Y6In2NO in Fm-3m
functional: DFT-PBEsol
density of states within about 0.4 eV of the Fermi level: 0.446 states/eV per atom
shear modulus (Hill average): 63.66 GPa
Young's modulus (Hill average): 155.2 GPa
elastic constant C11: 180.6 GPa
elastic constant C12: 47.58 GPa
elastic constant C44: 61.82 GPa

LaCu2SnSb in Cmme, Zn substituting for Cu (5-fold site), 1 in 12
functional: DFT-r2SCAN
density of states within about 0.4 eV of the Fermi level: 0.227 states/eV per atom

Ru2B3 in P63/mmc, Ru-site Pd, dopant: Pd, 6.25%
functional: DFT-r2SCAN
density of states within about 0.4 eV of the Fermi level: 0.215 states/eV per atom

TaNbGe in Pnma, Ge-site Si, site fraction 1/8
functional: DFT-PBEsol
density of states within about 0.4 eV of the Fermi level: 0.394 states/eV per atom

W2TiMoTe8 in P-6m2, neutral O interstitial, 36-atom simulation cell
functional: BEEF-vdW
density of states within about 0.4 eV of the Fermi level: 0.311 states/eV per atom

Ti4GaN2 in Cmcm
functional: DFT-PBEsol
density of states within about 0.4 eV of the Fermi level: 0.462 states/eV per atom
shear modulus (Hill average): 119.5 GPa
Young's modulus (Hill average): 298.1 GPa
Poisson's ratio (Hill average): 0.247

ZrRuAu2 in P4/mmm, neutral Zr on the Ru site, 32-atom simulation cell
functional: DFT-r2SCAN
remark: doubtful
density of states within about 0.4 eV of the Fermi level: 0.396 states/eV per atom

V4AlSe8 in F-43m, Ti substituting for V, 1 in 8
functional: DFT-PBEsol
density of states within about 0.4 eV of the Fermi level: 0.417 states/eV per atom
spin polarisation near the Fermi level: 7.89 %
net spin moment of the cell: 10.49 μB
largest spin moment on one atom: 1.515 μB

Cs2NaYbCl6 in Fm-3m, Cl-site O, site fraction 1/24
functional: DFT-PBEsol
remark: doubtful
density of states within about 0.4 eV of the Fermi level: 0.525 states/eV per atom

Ni2AgAl3 in P3m1, neutral vacant Al site (site 2 of 3), 24-atom simulation cell
functional: mBEEF
density of states within about 0.4 eV of the Fermi level: 0.524 states/eV per atom

CaHf4S8 in R-3m, neutral vacant Hf site (site 1 of 2), 26-atom simulation cell
functional: DFT-PBEsol
remark: doubtful
density of states within about 0.4 eV of the Fermi level: 0.337 states/eV per atom

Ca4MgAg3 in P4/mmm, neutral Ag-on-Mg antisite, 32-atom cell
functional: r2SCAN+D3(BJ)-ATM
density of states within about 0.4 eV of the Fermi level: 0.684 states/eV per atom